DFT results

We ran hybrid DFT (HSE06) on an O vacancy near the interface of HfSiO4 on Si(001) (7.4 Å into the amorphous HfSiO4 from interface 2, the lower (001) face of Si against HfSiO4, at a site bonded to 1 Hf + 1 Si) (remark: one site in one model; not converged with the cell's size; a lower structure may be missing; this method missed its lab check; includes rebonding) and found that its ΔQ (+2/0) is 25.8 amu^½ Å.
We ran DD-r²SCAN on an interstitial tungsten atom (W_i) in monoclinic HfO2 (total magnetic moment 1 μB for q = -1 and 0 μB for q = -2) and found that its ΔQ (-1/-2) is 6.05 amu^½ Å and its ΔR_max between charge states -1 and -2 is 0.34 angstrom.
We ran hybrid DFT (HSE06) on N_O point defect close to the interface of amorphous Al2O3 on amorphous InGaZnO4 (mixed In/Zn coordination (2 In, 2 Zn), 1.8 Å inside a-InGaZnO4 from interface 2) (remark: one site in one model; the glass itself may hold the carrier; includes a wider rearrangement of the stack; not converged with the cell's size; an unsure charge correction; this method missed its lab check; includes rebonding) and found that its ΔQ (+4/-1) is 35.1 amu^½ Å.
When antisite boron on the nitrogen sublattice (B_N) in hexagonal BN (total magnetic moment 1 μB for q = -1 and 0 μB for q = -2) is calculated with DFT (r2SCAN), the ΔQ (-1/-2) is 2.85 amu^½ Å and the ΔR_max between charge states -1 and -2 is 0.64 angstrom.